{"formula": "gamma-Li3PO4", "xc": "r²SCAN", "mean Bader basin volume (Li) [Å³]": 3.0, "mean Bader basin volume (P) [Å³]": 2.8, "mean Bader basin volume (O) [Å³]": 16.6}